First-principles data

Compound & System & Functional & Remark & Result \\
\hline
hydroxylated monoclinic ($\bar{1}$11) HfO$_2$ with surface densities of 2.3 × 10¹⁴ cm⁻² terminal OH, 2.3 × 10¹⁴ cm⁻² bridging OH and 2.3 × 10¹⁴ cm⁻² H$_2$O & O atom (in C5HF6O2; bonded to C; accepting 2 H bonds from O) of reacted hexafluoroacetylacetone (enol) (split into C5HF6O2 (on Hf) and H (on O)), surface concentration Γ = 0.76 nm⁻² & HSE06 ΔSCF on r2SCAN+rVV10 geometries & not checked against measurements; other products may be lower & O 1s XPS binding-energy shift relative to O bonded to C in gaseous 1,1,1,5,5,5-hexafluoro-2,4-pentanedione -2.11 eV \\
amorphous Al$_2$O$_3$ with an amorphous ZrO$_2$ overlayer & O atom (bonded to 3 Zr at 2.00 to 2.10 Å; 2.5 Å from the defect's centre; 1.5 Å into the amorphous ZrO2 from the interface) at an O vacancy (charge 0; 1.9 Å into the amorphous ZrO2 from the interface) in a stack & HSE06 ΔSCF & atoms' shifts narrowly missed their lab check; one small model of the interface & O 1s CLS vs. the same atom with the defect absent -0.07 eV \\